First-principles data

When CeGa2Al2 in I4/mmm is calculated with r2SCAN (remark: the magnetic order is undecided), the maximum local magnetic moment is 1.04 Bohr magnetons, the μ_0M_s is 0.14 T, the magnitude of the spin polarization at the Fermi level is 6 % and the energy of the lowest non-ferromagnetic order relative to the ferromagnetic state is 2 meV per magnetic atom. Measurements on it find an ordered moment of 1.2 μB (for Ce). We ran r²SCAN+rVV10 on SrGd2O4 in Pnma and found that its ΔE_f is -3.58 eV per atom. When CaTe in F-43m is calculated with r²SCAN+rVV10, the modulus of elasticity in shear is 3.6 GPa and the Young's modulus E is 10.3 GPa. We ran PBEsol on Ta3B2 in P4/mbm and found that its D_calc is 15.14 g/cm^3, its energy above the lowest-energy combination of other phases is -23 meV/atom and its Fermi-level density of states is 0.26 per eV per atom. Measurements on Ta3B2 (P4/mbm) find a density of 15 g/cm³ (X-ray). When a (021)-oriented ZrTi2O surface in Cmmm, no. 65 is calculated with r²SCAN+rVV10, the E_vac − E_F is 3.82 eV. When CaCrO4·H2O in Pbca is calculated with PBE0, the theoretical electronic band gap is 5.28 eV. We ran r2SCAN on Zr2TcCo in Fm-3m and found that its modulus of elasticity in shear is 74 GPa and its Young's modulus E is 192 GPa. We ran PBEsol on Zr7Pd16TlGa8 in Fm-3m, no. 225 and found that its magnetization M is 0.00 Bohr magnetons per atom. When a (041)-oriented MgPdZn surface in Cmcm, no. 63 is calculated with r2SCAN, the surface energy γ is 1.12 J m-2. When interstitial Al in Pt3Si in C2/m is calculated with revTPSS, the binding energy E_b of one inserted Al atom is -1.63 eV, the voltage for inserting one aluminum atom is -0.54 V, the volume change on inserting one Al atom is 22.1 Å^3 and the change in total magnetic moment of the cell on adding one Al atom is 0.00 Bohr magnetons. When In2SnS4 in C2/m, no. 12 is calculated with r2SCAN, the D_calc is 4.64 g/cm^3, the energy above the lowest-energy combination of other phases is 52 meV/atom and the cohesive energy is 3.47 eV per atom. In the lab, In11Sn5.5S22 (alloy) shows a density of 4.98 g/cm³ (single crystal, experimental density). We ran r2SCAN on a (116)-oriented Pd4Cu3Si surface in I4/mmm, no. 139 and found that its surface energy γ is 1.59 J m-2. When Ag3PbP7 in P21/m is calculated with r2SCAN, the ΔE_f is -0.06 eV per atom. When a (10-17)-oriented Ti2W2C3 surface in R-3m, no. 166 (slab: large) is calculated with RPBE, the carbon adsorption energy calculated with the RPBE functional is 1.89 eV, the oxygen adsorption energy calculated with the RPBE functional is -1.18 eV and the DFT-RPBE ΔΔE_ads(C − O) is 3.071 eV. When pyrite-type FeTe2 in Pa-3 is calculated with PBEsol, the theoretical electronic band gap is 0.00 eV. When FeTe2 (marcasite, Pnnm) is measured, the band gap is 0.92 eV (polycrystal, thermal gap, from data above 600 K). We ran PBEsol on a (221)-oriented ScZr2Sb surface in P4_2/mmc, no. 131 and found that its E_vac − E_F is 3.51 eV.